First-principles data

[PBEsol] trigonal In2Al2NP3 in P3m1, #156, V_{In}⁰ (next to 3 N and 1 P), 32-atom supercell, referenced to the pure elements: ΔEf = 4.44 eV
[r2SCAN] tetragonal ordered HgSn0.5Si0.5As2 in I-4, #82: average volume per atom = 26.2 Å^3/atom
[LDA] LaNiCu11 in P-1, neutral Cu vacancy (next to 8 Cu and 2 Ni), 26-atom cell, from the pure elements (remark: doubtful: it includes the strain energy of another functional's geometry): ΔEf = 1.47 eV
[r2SCAN] orthorhombic Al5As3Se3 in Pmm2, #25: bulk modulus B0 = 53 GPa
[HSE03] monoclinic ordered In0.5Ga1.5NAs(010) in Cm, #8, 9.0 Å thick film: calculated bandgap = 0.32 eV
[PBEsol] tetragonal La3RhSe2(001) in I4/mmm, #139, 8.9 Å thick film: surface energy = 0.45 J m⁻²
[r2SCAN+SOC] monoclinic KGeF3(100) in P21/m, #11, 13.5 Å thick film (remark: doubtful: it includes the strain energy of another functional's geometry): surface energy = 0.17 J m⁻²
[r2SCAN+rVV10] Mg2Cd4S5Se in Cm, Mn substituting for Cd (site 2 of 4), 1 in 12 (remark: doubtful: it includes the strain energy of another functional's geometry): substitution energy E_sub = -0.54 eV
[EAM (force field)] orthorhombic Pd3Cu3Au2 in Cmmm, #65: average volume per atom = 14.3 Å^3/atom
[HSE12s] InTe-II (remark: doubtful: the k-mesh, or the interpolation on it, may be too coarse): average DOS within approximately ±0.4 eV of the Fermi level = 0.419 states/eV per atom
[HSE06] orthorhombic V4Cr3Ru in Pmmm, #47: enthalpy of formation = 0.11 eV atom⁻¹
[PET-OMat-S (machine-learned potential)] Hf2TiNi in P4/mmm: average volume per atom = 17.8 Å^3/atom
[HSE06] hexagonal Nb4ZnSnC2 in P-6m2, #187, V_{C}⁰, 32-atom supercell, referenced to the pure elements (remark: doubtful: it includes the strain energy of another functional's geometry): ΔEf = 2.90 eV
[r2SCAN+rVV10] hexagonal Sr2NiCu(10-10) in P63/mmc, #194, 7.2 Å thick film: surface energy = 0.92 J m⁻²
[PBEsol] Sc3NiAl3Si2 in P-62m: elastic stiffness c33 = 204.9 GPa, elastic stiffness c44 = 109.9 GPa, ν_VRH = 0.203, speed of sound (longitudinal, polycrystalline) = 7.740 km s⁻¹, polycrystalline transverse sound velocity = 4.725 km s⁻¹, ΘD (elastic) = 614.6 K
[HSEsol] Sc2S3, Bi substituting for S (3-fold site) in a sheet, 1 in 21: calculated maximum bandgap in the neighbourhood of the Fermi energy = 0.853 eV, calculated energy separation between the highest filled and lowest empty states = 0.643 eV, total spin magnetic moment of the cell = 1 μ_B, maximum local spin moment = 0.355 μ_B
[HSE06] Ti2Ag in I4/mmm, Fe substituting for Ag, 1 in 9: substitution energy E_sub = 0.29 eV
[r2SCAN] monoclinic La2Zn4Ge2CN in C2/m, #12: average volume per atom = 17.2 Å^3/atom
[BLYP] cubic MgScRhPd(110) in F-43m, #216, 8.9 Å thick film (remark: doubtful: it includes the strain energy of another functional's geometry): surface energy = 1.02 J m⁻²
[PBEsol] monoclinic ZrCu5Al7 in C2, #5, Zr_{Al}⁰ (next to 9 Al, 4 Cu and 1 Zr), 26-atom supercell, referenced to the pure elements: ΔEf = 0.66 eV
[PBEsol] KFeAgF6 in C2, (100) surface, 5.9 Å film: calculated bandgap = 0.52 eV
[PBEsol] triclinic MgZr5In6 in P-1, #2, Ti_{Zr} (next to 8 In, 1 Mg and 3 Zr), substitution level 1/10: average DOS within approximately ±0.4 eV of the Fermi level = 0.631 states/eV per atom
[PBEsol+SOC] Sn2TiO4 in P42/mbc, Cu substituting for Sn, 1 in 8 (remark: doubtful): total spin magnetic moment of the cell = 0.462 μ_B, maximum local spin moment = 0.238 μ_B, max. abs. orbital moment on a single atom = 0.023 μ_B
[PBEsol] monoclinic MgAu8Al2 in C2/m, #12: lowest zone-center optical phonon frequency (negative if imaginary) = 31.38 cm-1